{"formula": "Sr₂Pd₂₁As₆", "sg": "Fm3̄m", "xc": "DFT-r2SCAN", "unscreened free-carrier plasma energy ħω_p [eV]": 2.67, "lowest plasmon energy [eV]": 14.97, "localized surface plasmon resonance quality factor −ε1/ε2 at 633 nm": 0.25, "solar absorptance αs (opaque) [%]": 44, "visible light transmittance of a 10 nm film [%]": 29, "mean imaginary part of the interband dielectric function from 800 to 2500 nm": 36}
{"formula": "Sr₂Au₅Ga₂", "sg": "P4/mmm", "xc": "DFT-r2SCAN", "unscreened free-carrier plasma energy ħω_p [eV]": 5.39, "minimum Drude plasma frequency over polarization directions [eV]": 4.90, "lowest plasmon energy [eV]": 11.49, "localized surface plasmon resonance quality factor −ε1/ε2 at 633 nm": 0.82, "solar absorptance αs (opaque) [%]": 29, "visible light transmittance of a 10 nm film [%]": 36}
{"formula": "LaYSe₂", "sg": "R3m", "xc": "r2SCAN+rVV10", "unscreened free-carrier plasma energy ħω_p [eV]": 2.10, "minimum Drude plasma frequency over polarization directions [eV]": 1.67, "lowest plasmon energy [eV]": 14.12, "interband threshold energy Eib [eV]": 0.31, "localized surface plasmon resonance quality factor −ε1/ε2 at 633 nm": 0.57, "solar absorptance αs (opaque) [%]": 50}
{"formula": "CoGe2", "sg": "C2/m", "xc": "DFT-r2SCAN", "unscreened free-carrier plasma energy ħω_p [eV]": 3.85, "minimum Drude plasma frequency over polarization directions [eV]": 2.65, "lowest plasmon energy [eV]": 19.43, "solar absorptance αs (opaque) [%]": 47, "visible light transmittance of a 10 nm film [%]": 18, "hyperbolic window width [eV]": 0.00}
{"formula": "Fe₂HfSb", "sg": "Fm3̄m", "xc": "DFT-r2SCAN", "unscreened free-carrier plasma energy ħω_p [eV]": 3.43, "lowest plasmon energy [eV]": 19.44, "solar absorptance αs (opaque) [%]": 51, "visible light transmittance of a 10 nm film [%]": 29, "mean imaginary part of the interband dielectric function from 800 to 2500 nm": 22}
{"formula": "1T-VSeS", "xc": "r2SCAN+rVV10", "unscreened free-carrier plasma energy ħω_p [eV]": 1.38, "minimum Drude plasma frequency over polarization directions [eV]": 0.35, "lowest plasmon energy [eV]": 7.30, "solar absorptance αs (opaque) [%]": 56, "visible light transmittance of a 10 nm film [%]": 37, "hyperbolic window width [eV]": 0.00}
{"formula": "TiCoPdSn", "sg": "I4̄m2", "xc": "DFT-r2SCAN", "unscreened free-carrier plasma energy ħω_p [eV]": 2.53, "minimum Drude plasma frequency over polarization directions [eV]": 2.36, "lowest plasmon energy [eV]": 14.53, "solar absorptance αs (opaque) [%]": 47, "visible light transmittance of a 10 nm film [%]": 22, "hyperbolic window width [eV]": 0.00}
{"formula": "Sr4AgAu3", "sg": "Pmm2", "xc": "DFT-r2SCAN", "unscreened free-carrier plasma energy ħω_p [eV]": 4.14, "minimum Drude plasma frequency over polarization directions [eV]": 3.43, "lowest plasmon energy [eV]": 7.33, "localized surface plasmon resonance quality factor −ε1/ε2 at 633 nm": 0.71, "solar absorptance αs (opaque) [%]": 41, "visible light transmittance of a 10 nm film [%]": 52}
{"formula": "Sn₃BiAs₄", "sg": "Cmmm", "xc": "r2SCAN+rVV10", "unscreened free-carrier plasma energy ħω_p [eV]": 6.81, "minimum Drude plasma frequency over polarization directions [eV]": 6.52, "lowest plasmon energy [eV]": 16.23, "localized surface plasmon resonance quality factor −ε1/ε2 at 633 nm": 0.82, "solar absorptance αs (opaque) [%]": 21, "visible light transmittance of a 10 nm film [%]": 9}
{"formula": "VFe4Rh", "sg": "Cmmm", "xc": "DFT-r2SCAN", "unscreened free-carrier plasma energy ħω_p [eV]": 5.17, "minimum Drude plasma frequency over polarization directions [eV]": 4.45, "solar absorptance αs (opaque) [%]": 41, "visible light transmittance of a 10 nm film [%]": 17, "hyperbolic window width [eV]": 0.00, "mean imaginary part of the interband dielectric function from 800 to 2500 nm": 25}
{"formula": "Nb₂IrPd₂", "sg": "Immm", "xc": "DFT-r2SCAN", "unscreened free-carrier plasma energy ħω_p [eV]": 5.69, "minimum Drude plasma frequency over polarization directions [eV]": 3.22, "lowest plasmon energy [eV]": 12.20, "solar absorptance αs (opaque) [%]": 38, "visible light transmittance of a 10 nm film [%]": 17, "hyperbolic window width [eV]": 0.00}
{"formula": "NiPd₂", "sg": "I4/mmm", "xc": "DFT-r2SCAN", "unscreened free-carrier plasma energy ħω_p [eV]": 6.73, "minimum Drude plasma frequency over polarization directions [eV]": 6.18, "lowest plasmon energy [eV]": 7.89, "localized surface plasmon resonance quality factor −ε1/ε2 at 633 nm": 0.81, "solar absorptance αs (opaque) [%]": 27, "visible light transmittance of a 10 nm film [%]": 23}
{"formula": "Ba₂Zn₃In₄Ge", "sg": "P4̄m2", "xc": "DFT-r2SCAN", "unscreened free-carrier plasma energy ħω_p [eV]": 3.88, "minimum Drude plasma frequency over polarization directions [eV]": 2.26, "lowest plasmon energy [eV]": 10.73, "localized surface plasmon resonance quality factor −ε1/ε2 at 633 nm": 0.22, "solar absorptance αs (opaque) [%]": 38, "visible light transmittance of a 10 nm film [%]": 24}
{"formula": "Fe₂Pt", "sg": "Fd3̄m", "xc": "DFT-r2SCAN", "unscreened free-carrier plasma energy ħω_p [eV]": 5.50, "solar absorptance αs (opaque) [%]": 41, "visible light transmittance of a 10 nm film [%]": 19, "mean imaginary part of the interband dielectric function from 800 to 2500 nm": 24}
{"formula": "La₂NiPdN", "sg": "P4/mmm", "xc": "DFT-r2SCAN", "unscreened free-carrier plasma energy ħω_p [eV]": 3.96, "minimum Drude plasma frequency over polarization directions [eV]": 3.68, "lowest plasmon energy [eV]": 7.62, "solar absorptance αs (opaque) [%]": 50, "visible light transmittance of a 10 nm film [%]": 28, "hyperbolic window width [eV]": 0.00}
{"formula": "PtZn8", "sg": "I4/mmm", "xc": "DFT-r2SCAN", "unscreened free-carrier plasma energy ħω_p [eV]": 7.80, "minimum Drude plasma frequency over polarization directions [eV]": 7.38, "lowest plasmon energy [eV]": 13.16, "localized surface plasmon resonance quality factor −ε1/ε2 at 633 nm": 1.2, "solar absorptance αs (opaque) [%]": 21, "visible light transmittance of a 10 nm film [%]": 18}